Computed values

With LAK on r²SCAN geometries, we obtain for a Zn atom (bonded to 4 O; 3.30 Å from the defect) at interstitial H (charge -1; as a hydroxyl; nearest metals Zn at 2.3 Å, Zn at 2.4 Å, Zn at 2.4 Å, Zn at 2.7 Å and Ga at 2.9 Å) in amorphous Ga-Zn oxide (Ga:Zn = 1:2) (remark: such values missed their lab check; a learned potential made the glass; it may ionize in a larger cell; metals trap two of the electrons, and in HSE06 such forms are almost never as stable as charge +1; includes a lasting rearrangement of the glass) a C_Q (e²qQ/h) of ⁶⁷Zn of 24.4 MHz.

Calculations on a Zn atom (bonded to 4 O; 2.87 Å from the defect) at interstitial H (charge -1; as H on metal; nearest metals Zn at 1.6 Å, Zn at 1.7 Å, Zn at 2.9 Å, Zn at 3.2 Å and Zn at 3.2 Å) in indium zinc oxide (amorphous, 1 In per 5 Zn) with LAK on r²SCAN geometries (remark: such values missed their lab check; a learned potential made the glass; usually not the lowest form at this charge; includes a lasting rearrangement of the glass) yield a C_Q (e²qQ/h) of ⁶⁷Zn of 8.6 MHz.

With r2SCAN, we obtain for a Zn atom (with a share of the trapped electrons; neighbours O at 1.94, 2.07 and 2.16 Å; nearest metal Zn at 2.45 Å; 4.13 Å from the defect) at interstitial H (charge -1; as a hydroxyl; nearest metals Zn at 2.5 Å, Zn at 2.6 Å, Zn at 2.7 Å, Zn at 2.8 Å and Zn at 2.9 Å) in gallium zinc oxide (amorphous, 1 Ga per 5 Zn) (remark: such values missed their lab check; a learned potential made the glass; metals trap two of the electrons, and in HSE06 such forms are almost never as stable as charge +1; includes a lasting rearrangement of the glass; the sign means little, as η is near 1) a C_Q (e²qQ/h) of ⁶⁷Zn of -21.7 MHz and a η_Q of 0.92.

Calculations on a Zn atom (bonded to 4 O; 2.67 Å from the defect) at an O vacancy with one H 3.2 Å away (charge -1; as H on metal; the missing O was bonded to 4 Zn; the metals nearest to the vacant site are Zn at 1.5 Å, Zn at 1.6 Å, Zn at 2.0 Å, Zn at 2.7 Å and Zn at 3.2 Å) in indium zinc oxide (amorphous, 1 In per 3 Zn) with r2SCAN (remark: such values missed their lab check; a learned potential made the glass; it may ionize in a larger cell; metals trap two of the electrons, and in HSE06 such forms are almost never as stable as charge +1) yield a C_Q (e²qQ/h) of ⁶⁷Zn of 30.0 MHz and a η_Q of 0.68.

With LAK on r²SCAN geometries, we obtain for a Zn atom (bonded to 4 O; 2.48 Å from the defect) at an O vacancy holding two H (charge +2; as one H on metal and a hydroxyl; the missing O was bonded to 3 In and 1 Zn; nearest metals In at 2.0 Å, Zn at 2.3 Å, In at 2.4 Å, In at 2.8 Å and Zn at 2.8 Å) in amorphous In-Ga-Zn oxide (In:Ga:Zn = 2:1:3) (remark: such values missed their lab check; a learned potential made the glass) a C_Q (e²qQ/h) of ⁶⁷Zn of 17.9 MHz.

With LAK on r²SCAN geometries, we obtain for a Zn atom (bonded to 4 O; 3.28 Å from the defect) at interstitial H (charge -1; as H on metal; nearest metals Ga at 1.6 Å, Zn at 2.1 Å, Ga at 2.3 Å, Ga at 2.9 Å and Ga at 3.1 Å) in amorphous Ga-Zn oxide (Ga:Zn = 2:1) (remark: such values missed their lab check; a learned potential made the glass; usually not the lowest form at this charge; includes a lasting rearrangement of the glass) a C_Q (e²qQ/h) of ⁶⁷Zn of 30.3 MHz.

Calculations on a Zn atom (bonded to 5 O; to 4 O without the defect; 2.62 Å from the defect) at interstitial H (charge -1; as a hydroxyl; nearest metals Zn at 2.2 Å, Zn at 2.5 Å, Zn at 2.6 Å, In at 2.8 Å and In at 2.9 Å) in indium zinc oxide (amorphous, 1 In per 2 Zn) with LAK on r²SCAN geometries (remark: such values missed their lab check; a learned potential made the glass; it may ionize in a larger cell; metals trap two of the electrons, and in HSE06 such forms are almost never as stable as charge +1) yield a C_Q (e²qQ/h) of ⁶⁷Zn of 16.3 MHz.